Q: What does r2SCAN give for O substituting for F in alpha-quartz BeF2 (P3121) (1 in 18)?
A: The cell parameter a is 4.686 Å, the unit cell dimension c is 5.138 Å, the mean distance between the dopant and its 2 nearest neighbours is 1.607 Å and the per-atom volume change ΔV/V$_0$ is 0.615 %.

Q: What does rev-vdW-DF2 give for GeBiSbTe4 (C2/m)?
A: The cell parameter a is 27.62 Å, the cell length b is 4.320 Å, the unit cell dimension c is 7.494 Å, the calculated density is 6.816 g/cm3, the avg. NN distance r$_{NN}$ is 2.988 Å and the interaxial angle β in the conventional cell is 95.24 deg.

Task: estimate the PBEsol result for an antimony-for-tellurium substitution (3-fold site) in SnGe$_2$SeTe$_2$ (P3m1, #156) (1 in 8).
Answer: cell parameter a 4.158 Å, unit cell dimension c 10.46 Å, mean distance between the dopant and its 3 nearest neighbours 2.766 Å and per-atom volume change ΔV/V$_0$ -1.461 %

Task: estimate the PBE result for a tellurium-for-arsenic substitution (site 3 of 6) in In$_2$GaAs$_3$ (P3m1, #156) (5.56% Te).
Answer: cell parameter a 4.319 Å, unit cell dimension c 20.95 Å, mean distance between the dopant and its 4 nearest neighbours 2.906 Å and per-atom volume change ΔV/V$_0$ 2.172 %

Q: What does PBE give for a sheet of C?
A: The cell parameter a is 7.405 Å and the thickness between the outermost atoms is 0.000 Å.

Task: estimate the PBEsol result for O substituting for N (next to 4 In, 1 Sc and 1 Y) in YScInN3 (I4mm) (16.7% O).
Answer: cell parameter a 3.336 Å, unit cell dimension c 13.93 Å, mean distance between the dopant and its 6 nearest neighbours 2.358 Å and per-atom volume change ΔV/V$_0$ 1.073 %

Task: estimate the PBEsol result for Ti3CN2 (P-3m1).
Answer: cell parameter a 2.995 Å and unit cell dimension c 7.332 Å

Task: estimate the r2SCAN result for TaW3Si8 (P4/mmm).
Answer: cell parameter a 4.561 Å and unit cell dimension c 7.891 Å

Task: estimate the PBEsol result for In3PAs2 (I-4m2) (under -1.5% of biaxial strain in the (001) plane).
Answer: cell parameter a 4.198 Å and unit cell dimension c 18.32 Å

Q: What does PBE give for a (110) film of CoFe (about 12 Å thick)?
A: The cell parameter a is 2.845 Å, the cell length b is 4.024 Å, the avg. NN distance r$_{NN}$ is 2.429 Å and the thickness between the outermost atoms is 10.11 Å.

Q: What does PBEsol give for ScZnAlO$_4$ (R3m, #160)?
A: The cell parameter a is 3.218 Å and the unit cell dimension c is 25.27 Å.

Q: What does PBE+D3(BJ) give for ZrSnSSe$_3$ (Cm, #8)?
A: The cell parameter a is 13.74 Å, the cell length b is 3.757 Å and the unit cell dimension c is 13.07 Å.

Q: What does PBEsol give for PdAu$_4$ (C2/m, #12)?
A: The cell parameter a is 9.431 Å, the cell length b is 2.906 Å, the unit cell dimension c is 6.954 Å, the calculated density is 18.05 g/cm3, the avg. NN distance r$_{NN}$ is 2.820 Å and the interaxial angle β in the conventional cell is 120.3 deg.

Task: estimate the PBEsol result for GaAlCO (P3m1, #156).
Answer: cell parameter a 3.280 Å and unit cell dimension c 5.036 Å

Q: What does PBEsol give for ordered MnSe$_{0.5}$Te$_{0.5}$ (P$\bar{6}$m2, #187)?
A: The cell parameter a is 3.811 Å and the unit cell dimension c is 6.233 Å.

Measurements on BiPd (P63/mmc) find a = 4.23, c = 5.69 Å (sobolevskite) and a density of 11.88 g/cm³ (sobolevskite, X-ray density).
Q: What does PBEsol give for BiPd (P6$_3$/mmc, #194)?
A: The cell parameter a is 4.246 Å, the unit cell dimension c is 5.656 Å, the calculated density is 11.86 g/cm3, the avg. NN distance r$_{NN}$ is 2.829 Å and the smallest interatomic separation is 2.828 Å.

Task: estimate the rVV10 result for a nitrogen-for-sulfur substitution (site 3 of 3) in zirconium trisulfide (ZrS$_3$) (P2$_1$/m, #11) (under +2% of biaxial strain in the (001) plane, 1 in 24).
Answer: cell parameter a 5.290 Å, cell length b 3.746 Å, unit cell dimension c 8.889 Å, mean shortest interatomic distance from the doping site 1.695 Å and per-atom volume change ΔV/V$_0$ -0.570 %

Q: What does PBE give for a zinc-for-platinum substitution in L12 PtNi$_3$ (1 in 8)?
A: The cell parameter a is 3.644 Å, the mean distance between the dopant and its 12 nearest neighbours is 2.562 Å and the per-atom volume change ΔV/V$_0$ is -0.735 %.

Task: estimate the PBE result for Hf$_4$SnGeSi$_2$O$_{16}$ (P$\bar{4}$m2, #115).
Answer: cell parameter a 6.706 Å and unit cell dimension c 6.300 Å

As measured, LiAsO3 (R-3) has a = 4.808, c = 14.21 Å (trigonal).
Task: estimate the LDA result for ilmenite-type lithium metaarsenate.
Answer: cell parameter a 4.805 Å and unit cell dimension c 13.88 Å

Task: estimate the PBEsol result for ScInAlN$_3$ (P3m1, #156).
Answer: cell parameter a 3.119 Å, unit cell dimension c 7.601 Å, calculated density 5.932 g/cm3, avg. NN distance r$_{NN}$ 2.169 Å and smallest interatomic separation 2.108 Å

Q: What does PBEsol give for Rh2CoNiAl4 (P4/mmm)?
A: The cell parameter a is 5.827 Å and the unit cell dimension c is 2.928 Å.

In experiments on CaTiO3 (Pm-3m), a = 3.81 Å (E2_1 (perovskite type)).
Task: estimate the PBEsol result for cubic calcium titanate (Pm$\bar{3}$m, #221).
Answer: cell parameter a 3.841 Å

Q: What does PBEsol give for a mercury-for-gallium substitution in ordered In$_{0.5}$Ga$_{0.5}$Sb (P3m1, #156) (1 in 9)?
A: The cell parameter a is 4.462 Å, the unit cell dimension c is 7.374 Å, the mean distance between the dopant and its 4 nearest neighbours is 2.778 Å and the per-atom volume change ΔV/V$_0$ is 0.565 %.